Computed values

TM run on VPt3 in Pm-3m finished: electronic density of states near the Fermi level (within about 0.4 eV) = 0.944 states/eV per atom, spin polarization near the Fermi level = 63.56 %, maximum spin magnetic moment on a single atom = 1.433 μB [lab value: VPt3 (phase not stated): ordered moment = 1 μB (for V, 1.7 K, atomically ordered)]
GGA-PBEsol run on F6GeSr in R-3, #148, neutral V_{Ge} defect, supercell size: 32 atoms finished: avg. 1NN radial relaxation around the defect (+ outward, − inward) = -0.492 Å, greatest distance moved by any host atom = 2.184 Å
HSE run on titanium platinum nickel germanide (Ti4Pt3NiGe4) in R3m, #160, Co_{Ni} defect, 1-in-4 replacement finished: ΔE_sub = 1.08 eV
r2SCAN+rVV10 run on Ni5Se2Si, neutral V_{Se} defect in a sheet, supercell size: 32 atoms (remark: doubtful) finished: WF = 5.00 eV
HSE run on ordered In0.5Al0.5As0.25Sb0.75 in P1, #1 finished: theoretical width of the largest electronic gap close to EF = 0.773 eV, theoretical occupied-unoccupied gap = 0.773 eV
LDA+U+SOC run on 1T-Li2NiO2 finished: maximum spin magnetic moment on a single atom = 1.677 μB, maximum absolute site-resolved orbital moment m_orb = 0.222 μB
r²SCAN run on Fe4Pt2Pd2Ni in C2/m, (100) surface, 16.1 Å film finished: electronic density of states near the Fermi level (within about 0.2 eV) = 0.630 states/eV per atom, spin polarization near the Fermi level = -57.31 %, maximum spin magnetic moment on a single atom = 3.305 μB
HSE run on Ti2Pd intermetallic, (101) slab, about 12 Å thick, with bismuth in place of the outermost titanium finished: electronic density of states near the Fermi level (within about 0.2 eV) = 0.547 states/eV per atom